Simulation summary

DFT-PBEsol predicts that AuAs3O6 (space group P2/m, monoclinic) (remark: doubtful: the gap is so narrow that the bands may be inverted) has a me* of 0.66 m_e.

DFT-PBEsol gives CoPtNi6Si8 (space group Pm) a lattice constant a of 5.630 Å, a unit-cell edge length b of 3.371 Å, a lattice parameter c of 10.26 Å, a density of 7.088 g/cm^3, an average nearest-neighbor distance ⟨dNN⟩ of 2.275 Å and a conventional-cell β of 90.24 °.

DFT-PBEsol predicts that Ti3Mo5 (space group Imm2, orthorhombic) has a Debye temperature ΘD from the average sound velocity of 328.2 K.

BEEF-vdW gives Ti2OF5 (space group Imm2, orthorhombic) an average volume per atom of 15.0 Å3/atom.

DFT-PBEsol gives Sc2ZrNiCu2Ga3 (space group Cm, monoclinic) a formation energy of -0.58 eV/atom.

DFT-PBEsol gives SrMg2As2O8 (space group P-3, trigonal) a formation energy of -2.16 eV/atom.

DFT-HSE06 gives MnPtNi2 (space group P4/mmm, tetragonal) (remark: doubtful: it includes the strain energy of another functional's geometry) a formation energy of -0.42 eV/atom.

MS1 predicts that NbRu3 (space group I4/mmm, tetragonal) (-3.6% axial strain along [001] at fixed cross-section) has a DOS near EF (about ±0.2 eV) of 0.994 states/eV per atom, a mean Fermi velocity ⟨vF⟩ of 4.712 10⁵ m/s, a ΔE vs. the undeformed cell of 27.45 meV per atom and a uniaxial stress (+ tensile, − compressive) of -16.70 GPa.